MgO (space group Fm-3m, no. 225), mercury at the magnesium position ($\mathrm{Hg_{Mg}}$), charge -1, spin 1/2, about Oh symmetry, nucleus: Mg with 6 O at 2.10 to 2.11 Å, 5.15 Å from the atom with the most spin, mean of 24 alike by r2SCAN on HSE06 geometries (remark: the isotropic part lacks core polarization) → isotropic hyperfine constant a(²⁵Mg) -0.57 MHz, b(²⁵Mg) = (A∥ − a)/2 -0.03 MHz
4H-SiC (space group P6$_{3}$mc, no. 186), magnesium at the silicon position complexed with a carbon-on-silicon antisite defect ($\mathrm{Mg_{Si}}$–$\mathrm{C_{Si}}$), 4H polytype, charge 0, spin 1, on the hexagonal site of Si and the quasi-cubic site of Si, about C1 symmetry, nucleus: Mg with 4 C at 2.09 to 2.21 Å, part of the defect, 3.12 Å from the atom with the most spin by DD-PBE0 on HSE06 geometries (remark: the ground state is unsure; the isotropic part lacks core polarization) → isotropic hyperfine constant a(²⁵Mg) 4.10 MHz, b(²⁵Mg) = (A∥ − a)/2 -1.42 MHz
tetragonal SrTiO3 (space group I4/mcm), F on O's site next to Mg on Ti's site, charge 0, spin 1/2, on the O site with 4 Sr and 2 Ti at a mean 2.49 Å, about C1 symmetry, nucleus: Mg with 5 O at 1.99 to 2.04 Å and 1 F at 2.02 Å, part of the defect, 2.04 Å from the atom with the most spin by PBEsol on HSE06 geometries (remark: this charge is never the stable one; some of the distortion may be the host's own; the isotropic part lacks core polarization) → isotropic hyperfine constant a(²⁵Mg) 1.59 MHz, b(²⁵Mg) = (A∥ − a)/2 -0.15 MHz
anatase TiO$_{2}$ (space group I4$_{1}$/amd, no. 141), nitrogen at the oxygen position complexed with magnesium at the titanium position ($\mathrm{N_{O}}$–$\mathrm{Mg_{Ti}}$), charge 0, spin 1/2, about Cs symmetry, nucleus: Mg with 5 O at 1.95 to 2.09 Å, part of the defect, 2.71 Å from the atom with the most spin by PBEsol on HSE06 geometries (remark: the isotropic part lacks core polarization) → isotropic hyperfine constant a(²⁵Mg) 0.10 MHz, b(²⁵Mg) = (A∥ − a)/2 -0.15 MHz
beta-Si$_{3}$N$_{4}$, magnesium at the silicon position complexed with aluminum at the silicon position ($\mathrm{Mg_{Si}}$–$\mathrm{Al_{Si}}$), charge 0, spin 1/2, about C1 symmetry, nucleus: Mg with 4 N at 1.91 to 2.05 Å, part of the defect, 2.05 Å from the atom with the most spin by PBEsol on HSE06 geometries (remark: the isotropic part lacks core polarization) → isotropic hyperfine constant a(²⁵Mg) 1.63 MHz, b(²⁵Mg) = (A∥ − a)/2 -0.10 MHz
diamond (C), magnesium-vacancy complex ($\mathrm{V_{C}}$–$\mathrm{Mg_{C}}$), charge -2, spin 1, about D3d symmetry, nucleus: Mg with 6 C at 2.06 to 2.07 Å, part of the defect, 2.06 Å from the atom with the most spin by PBEsol on HSE06 geometries (remark: the isotropic part lacks core polarization) → isotropic hyperfine constant a(²⁵Mg) 4.69 MHz, b(²⁵Mg) = (A∥ − a)/2 -0.17 MHz